First-principles data

Compound; Space group; Method; Remark; E_f [eV atom⁻¹]
Nb4Pb2SrBa2O15; P3m1, No. 156; mBEEF; doubtful: it includes the strain energy of another functional's geometry; -2.83
In2F3; C2/m; AM05; -; -2.04
Ir2La; Fd-3m, No. 227; r²SCAN; -; -0.78
Ag2Cr2SbS6; C2/m, No. 12; HSE; -; -0.56
Al3PtNb2; P63/mmc, No. 194; HSE; doubtful: it includes the strain energy of another functional's geometry; -0.81
Sn4Ni3Pt2; P3m1, No. 156; HSE; doubtful: it includes the strain energy of another functional's geometry; -0.44
Si4PN3; C2/m, No. 12; HSE; -; -0.45
In2Pt5; Cccm, No. 66; r²SCAN; -; -0.42
CdNa2SiSeS3; Cm, No. 8; PET-OMAD-S (machine-learned potential); -; -0.87
Zr3Ni2Ge4; C2/m, No. 12; r²SCAN; -; -0.71
Pb6S2Te3Se; C2, No. 5; GGA-PBEsol; -; -0.42
Hf2MgC; R-3m, No. 166; SevenNet-0 (machine-learned potential); -; -0.56